Simulation summary

formula & system & theory & remark & result \\
\hline
substrate-free Hf0.5Zr0.5O2 film 8 cation layers thick, cut parallel to the (001) plane of the monoclinic P21/c crystal & ordering: alternating Hf/Zr planes, surface substitution: O → 2 F, substitutions per face per cell: 2, cell area: 27 Å² & one-shot HSE06 on r²SCAN+rVV10 orbitals and geometries & not checked against measurements; the k-mesh can miss a band edge & ionisation energy on the higher-vacuum-level side 10.25 eV; ionisation energy I measured to the lower of the slab's two vacuum levels 10.16 eV; depth of the conduction band minimum below the higher of the two surface vacuum levels 4.72 eV; E_vac − E_CBM on the side where the vacuum level is lower 4.63 eV; calculated energy band gap (counting any surface states) 5.53 eV \\
substrate-free HfO2 film 7 cation layers thick, cut parallel to the (101) plane of the monoclinic P21/c crystal & zero adsorbate coverage & HSE06 on r²SCAN+rVV10 geometries & this method missed its lab check; the k-mesh can miss a band edge & ionization energy (IE) from the bulk VBM to the mean vacuum level of the two faces 7.01 eV \\
substrate-free ZrO2 film 7 cation layers thick, cut parallel to the (100) plane of the monoclinic P21/c crystal & zero adsorbate coverage & HSE06 on r²SCAN+rVV10 geometries & this method missed its lab check; the k-mesh can miss a band edge & bulk-based ionization potential (IP) of the surface with higher E_vac 8.52 eV; E_vac − E_VBM(bulk) on the side with the lower vacuum level 8.20 eV \\